Computed values

| crystal | space group | functional | remark | highest zone-center phonon frequency [cm⁻¹] |
|---|---|---|---|---|
| Ge<sub>4</sub>Si | R3m | r²SCAN | without LO-TO splitting | 399 |